Calculated properties

Q: What does transition-state theory on r2SCAN+rVV10 (no better than guessing on published processes) give for the initial uptake of trichloro(cyclopentadienyl)hafnium with no inhibitor on (100) face of Cu<sub>2</sub>O with 5.6 bridging OH groups per square nanometer, as a model of natively oxidized copper, against amorphous SiO<sub>2</sub> with 4.1 OH groups per square nanometer (precursor at 10 Pa) (remark: this method missed its lab check on sticking probabilities; first steps on ideal surfaces, not a film's selectivity; one patch of a glass that a learned potential made; the slab has a lower form; this approach missed its lab check on selectivity; uptake on SiO2 may be too low)?
A: The base-10 logarithm of the oxidized-Cu-to-SiO<sub>2</sub> uptake rate ratio at 150 °C is 1.2, the base-10 logarithm of the oxidized-Cu-to-SiO<sub>2</sub> uptake rate ratio at 250 °C is 2.2 and the base-10 logarithm of the oxidized-Cu-to-SiO<sub>2</sub> uptake rate ratio at 350 °C is 2.6.